When a free-standing HfO$_2$ slab (parent phase: tetragonal P42/nmc, orientation: (101), cation layers: 5) (planes indexed in a 3.6 Å × 3.6 Å × 5.2 Å cell, peroxide-type O adatom coverage of 1 per 45 Å² cell on each face) is calculated with r2SCAN on r2SCAN+rVV10 geometries (remark: not checked against measurements), the γ$_{surf}$ (mean of both faces, relative to the crystal and free O2 at 0 K) is 1.28 J/m^2, the excess energy over the bulk monoclinic (P21/c) polymorph and free O$_2$ molecules at 0 K is 504.9 meV per cation, the polymorph energy of the bulk from which the slab was cut, measured from the monoclinic (P21/c) bulk is 147.5 meV per cation, the adsorption energy per O atom as peroxide, relative to the bare film and O$_2$ (negative if favorable) is -0.097 eV and the size of the vacuum-level shift from one face to the other is 0.00 eV.
We ran LDA on r2SCAN+rVV10 geometries on a free-standing (011) film of 5 cation layers cut from antipolar orthorhombic (Pbca) Hf0.5Zr0.5O2 (indexed on a 10.0 × 5.2 × 5.1 Å cell, Hf and Zr in alternate planes, bare) (remark: not checked against measurements; it may have no barrier to the lower form; only metastable) and found that its γ$_{surf}$ (mean of both faces) is 1.98 J/m^2, its energy with respect to the bulk monoclinic (P21/c) phase is 928.9 meV per cation and its size of the vacuum-level shift from one face to the other is 0.53 eV.
We ran LDA on r2SCAN+rVV10 geometries on a free-standing ZrO$_2$ slab (parent phase: tetragonal P42/nmc, orientation: (112), cation layers: 8) (indices referred to a 3.6 × 3.6 × 5.2 Å cell, 1 × (2 N substituting for 3 O) per 37 Å² surface cell on each side) (remark: not checked against measurements; it may have no barrier to the lower form; only metastable) and found that its γ$_{surf}$ (mean of both faces, relative to the crystal and free NH3 and H2O at 0 K) is 3.67 J/m^2, its relative energy (references: monoclinic P21/c bulk, free NH$_3$ and free H$_2$O, 0 K) is 1113.7 meV per cation, its ΔE per 3 O → 2 N substitution (vs. bare film, NH$_3$ in, H$_2$O out, negative if favorable) is 4.323 eV and its size of the vacuum-level shift from one face to the other is 0.14 eV.
We ran HSE06 on r2SCAN+rVV10 geometries on a freestanding (100)-oriented film of rocksalt AlN (Fm-3m, 4 cation layers thick) (uncovered surfaces) (remark: not checked against measurements) and found that its γ$_{surf}$ (mean of both faces) is 1.49 J/m^2, its energy relative to bulk wurtzite (P63mc) is 690.6 meV per cation, its energy of the crystal that it was cut from relative to the bulk wurtzite (P63mc) phase is 313.3 meV per cation and its size of the vacuum-level shift from one face to the other is 0.00 eV.